Simulation summary

- B3Si (space group #74), H_i: r2SCAN, against HSE06's band edges EC − ED 0.51 eV, acceptor level above the VBM 1.67 eV, energy separation between the deepest defect level and the nearest band edge 0.51 eV, defect formation energy of interstitial hydrogen in the +1 charge state for EF at the top of the valence band 0.32 eV
- As2Ga2Li8S3 (space group #164): r2SCAN mass per unit volume 2.88 g/cc, decomposition energy ΔEd (compound minus competing phases) 18 meV/atom, cohesion energy 3.32 eV/atom
- Li2Mo2O7 (space group P-1): r2SCAN+U+rVV10 formation energy from the elements -2.10 eV/atom
- HfO6Sn2 (space group #47): HSE06 computed energy band gap 3.27 eV
- Ag3F18Y4 (space group #217): r2SCAN (remark: the magnetic order is undecided) net magnetization 0.04 μ_B/atom
- Ga3Re2 (space group #139): optB86b-vdW mean atomic volume 14.6 Å³ per atom
- GaGe4In3Na4Se16 (space group #81): HSE06 computed band gap including spin-orbit coupling 2.70 eV
- Ga7O28Si8Tc (space group #1): r2SCAN formation energy from the elements -2.49 eV/atom
- Cu6GeIn (space group #123): r2SCAN mass per unit volume 9.03 g/cc, decomposition energy ΔEd (compound minus competing phases) 45 meV/atom, cohesion energy 3.68 eV/atom, DOS at the Fermi level 0.29 per eV per atom
- Mo3O12V2 (space group #18): r2SCAN+U mean atomic volume 16.6 Å³ per atom
- CsOSc2Te2 (space group #123), (001)-oriented surface: PBEsol vacuum work function 0.97 eV
- Ta2W2As (space group P4mm): r2SCAN incompressibility 156 GPa